Calculated properties

formula	symmetry	method	result
PbPuV2O8	C2/m	r2SCAN meta-GGA	magnitude of the Pu spin magnetic moment with spin-orbit coupling 3.34 Bohr magnetons; net μ_spin (SOC) 3.84 μB per formula unit
trigonal LiPuVF6 (lithium plutonium vanadium fluoride)	P-31c	r2SCAN+U	magnitude of the Pu spin magnetic moment with spin-orbit coupling 4.29 Bohr magnetons; magnitude of the V spin magnetic moment with spin-orbit coupling 2.25 Bohr magnetons; net μ_spin (SOC) 7.86 μB per formula unit
monoclinic KYbP2O7	P21/c	r2SCAN meta-GGA	magnitude of the Yb spin magnetic moment with spin-orbit coupling 0.87 Bohr magnetons; net μ_spin (SOC) 0.92 μB per formula unit
cubic K2PaOsO6 (potassium protactinium osmium oxide)	Fm-3m	r2SCAN meta-GGA	magnitude of the Os spin magnetic moment with spin-orbit coupling 1.24 Bohr magnetons
trigonal Ba3CeNp2O9 (barium cerium neptunium oxide)	P-3m1	r2SCAN meta-GGA	magnitude of the Np spin magnetic moment with spin-orbit coupling 2.37 Bohr magnetons
Cs2BiPuO6	Fm-3m	r2SCAN meta-GGA	magnitude of the Pu spin magnetic moment with spin-orbit coupling 1.18 Bohr magnetons
triclinic Sr3LaBi4Cu2O12	P1	r2SCAN+U+rVV10	magnitude of the Cu spin magnetic moment with spin-orbit coupling 0.58 Bohr magnetons
orthorhombic Co-Ni-Pt compound Co6NiPt5	Immm	r2SCAN meta-GGA	magnitude of the Co spin magnetic moment with spin-orbit coupling 2.16 Bohr magnetons; magnitude of the Ni spin magnetic moment with spin-orbit coupling 0.84 Bohr magnetons; magnitude of the Pt spin magnetic moment with spin-orbit coupling 0.37 Bohr magnetons; net μ_spin (SOC) 14.74 μB per formula unit